Simulation summary

Task: estimate the hybrid DFT (HSE06) result for the (10-10) surface of Ta₂W (P-3m1) (7.9 Å thin film).
Answer: density of states within about 0.2 eV of the Fermi level 0.935 states/eV per atom

Q: What does PET-MAD-S 1.6 (machine-learned potential) give for V substituting for Ta (next to 2 Mo, 2 Ta and 4 W) in Ta3W3Mo2 (Amm2) (1 in 12)?
A: The substitution energy is -0.06 eV.

Q: What does EAM (force field) give for Fe₂Pt₄Pd₃ (C2/m)?
A: The volume is 13.9 Å³/atom.

Q: What does PET-OMAD-S (machine-learned potential) give for Sr₅Ca₂ (C2/c)?
A: The bulk modulus is 13 GPa.

Task: estimate the vdW-DF3-opt1 result for the (110) surface of Hf3Zr2C5 (I4/mmm) (9.3 Å film).
Answer: density of states within about 0.2 eV of the Fermi level 0.166 states/eV per atom

Q: What does hybrid DFT (HSE06) give for a neutral Se vacancy (VSe) (site 2 of 4) in NbWMo₂Se₈ (Imm2) (24-atom simulation cell, with respect to the elemental phases) (remark: doubtful: it includes the strain energy of another functional's geometry)?
A: The defect formation energy is 3.35 eV.

Task: estimate the TASK result for an Ag atom occupying a Bi lattice site (AgBi) in Ba₂BiTaO₆ (R-3) (substitution level 1/4) (remark: doubtful: the moment doesn't fit the electron count, so bands are partly filled on this k-mesh).
Answer: net spin moment of the cell 1.408 μB and largest spin moment on one atom 0.463 μB

Q: What does vdW-DF-cx give for a neutral P vacancy (site 2 of 2) in Y8P3S4 (C2/m) (30-atom cell, from the pure elements) (remark: doubtful: it includes the strain energy of another functional's geometry)?
A: The defect formation energy is 3.93 eV.